Calculated properties

Formula  Space group  Case  Method  Remark  Result  experiment
InSe3Y  No. 160  two-dimensional (2D) nanosheet, 1 layer  HISS  -  theoretical E_g (direct) 1.448 eV  -
aluminium oxide (Al2O3)  No. 60  phosphorus replacing oxygen (P_O) (site 1 of 2), 1 in 24  hybrid DFT (HSE06)  -  theoretical width of the largest electronic gap close to E_F 2.456 eV; theoretical gap between the highest occupied and lowest unoccupied levels 1.778 eV; total magnetic moment per cell 1 μ_B; maximum site-projected spin moment 0.372 μ_B  undoped Al2O3 (phase not stated): band gap = 8.8 eV (approximate)
Ca2MgO3(11-20) surface  No. 164  9.7 Å film  MACE-MPA-0 (machine-learned potential)  -  γ_surf 1.4 J/m2  -
InN6Sc2Y3  No. 12  hafnium replacing yttrium (Hf_Y) (site 1 of 2), 1 in 9  r2SCAN+SOC  -  energy of substitution -0.5 eV  -
La2Ni(110) surface  No. 12  14.0 Å film  hybrid DFT (HSE06)  -  density of states N(E) averaged over approximately E_F ± 0.2 eV 0.906 states/eV per atom  -
Cd3MgTe4  No. 25  iodine replacing tellurium (I_Te) (next to 4 Cd), 12.5% I  DFT (r2SCAN)  -  a-axis length 4.705 Å; cell length b 9.310 Å; unit-cell parameter c 6.603 Å; mean dopant-site bond length (CN = 4) 3.077 Å; change in cell volume per atom 3.669 %  -
Mg2CdZnO4  Cm  (010) surface, 8.3 Å film  hybrid DFT (HSE06)  -  mean distance to the closest neighbouring atom 1.954 Å; distance between the top and bottom atomic planes of the slab 6.994 Å; shortest interatomic distance d_min 1.873 Å  -
Ge6TaTi2(001) surface  No. 21  20.2 Å film  hybrid DFT (HSE06)  -  theoretical electronic band gap 0.0 eV  -
Au3In3Sb  R-3  Cd substituting for In, 1 in 12  DFT-PBEsol  -  energy of substitution 0.1 eV  -
titanium(IV) sulfide (TiS2)  No. 186  two-dimensional (2D) nanosheet, 5 layers  rVV10  doubtful: the smearing may have much effect on the result  electron affinity 5.9 eV  -
O5Sr2Y2  No. 12  -  MACE-MPA-0 (machine-learned potential)  -  VRH shear modulus G 47.91 GPa; VRH Young's modulus 124.8 GPa; maximum zone-centre vibrational frequency of the computational cell 500.8 1/cm; polycrystalline Poisson's ratio ν (Hill average) 0.302; longitudinal sound speed in the polycrystalline material 5.907 km s⁻¹; speed of sound (shear waves, polycrystal) 3.144 km s⁻¹  -
HfNi2Si2  I4/mmm  Bi substituting for Ni, 1 in 10  DFT (LDA)  doubtful: it includes the strain energy of another functional's geometry  energy of substitution 5.9 eV  -
Al12Fe3Ru  No. 38  -  hybrid DFT (HSE06)  -  theoretical electronic band gap 0.5 eV  -
Ca2O6PbZr  No. 146  neutral antisite lead on the calcium sublattice (Pb_Ca) (site 1 of 2), 40-atom cell  hybrid DFT (HSE06)  -  mean radial shift ⟨Δr⟩ of the defect's first neighbours (negative if inward) 0.088 Å; max. displacement of host atoms 0.170 Å  -
N8Si3Sn3  No. 174  antimony replacing silicon (Sb_Si), 1 in 6  DFT (r2SCAN)  -  a-axis length 8.310 Å; unit-cell parameter c 3.236 Å; mean dopant-site bond length (CN = 4) 2.036 Å; change in cell volume per atom 4.913 %  -
EuHgPb  No. 186  -  PET-OMat-S (machine-learned potential)  -  cell volume per atom 30 A^3/atom  -
L10 CoNi  -  -  DFT (r2SCAN)  -  total magnetic moment per atom 1.3 Bohr magnetons per atom  Co0.5Ni0.5 (alloy, fcc, Fm-3m): saturation moment per atom = 1.173 μB (298 K)
As4In6NP  No. 6  neutral indium vacancy defect (Vac_In) (site 5 of 6), 24-atom cell, from the pure elements  PET-OMat-S (machine-learned potential)  -  ΔE_f 2.1 eV  -
FeCoPdNi  P4mm  (110) surface, 7.2 Å film  vdW-DF-C09  -  total magnetic moment per atom 1.4 Bohr magnetons per atom  -
Al4AsP3  No. 25  neutral aluminum vacancy defect (Vac_Al) (next to 4 P), 32-atom cell  DFT-PBEsol  doubtful: the moment doesn't fit the electron count, so bands are partly filled on this k-mesh  total magnetic moment per cell 1.888 μ_B; maximum site-projected spin moment 0.226 μ_B  -
La2Sc2Ge2N  I4/mmm  (100) surface, 4.4 Å film  hybrid DFT (HSE06)  -  work function φ 2.5 eV  -
Cu6GaZn  No. 187  -  DFT (r2SCAN)  -  a-axis length 5.139 Å; unit-cell parameter c 4.197 Å  -
CMn2Sc2Si2  No. 139  neutral antisite carbon on the silicon sublattice (C_Si), 35-atom cell, from the pure elements  hybrid DFT (HSE06)  doubtful: it includes the strain energy of another functional's geometry  ΔE_f -1.9 eV  -
AlNb2Sb3  No. 115  neutral interstitial antimony (Sb_i), 24-atom cell  OFR2  -  density of states N(E) averaged over approximately E_F ± 0.4 eV 0.382 states/eV per atom  -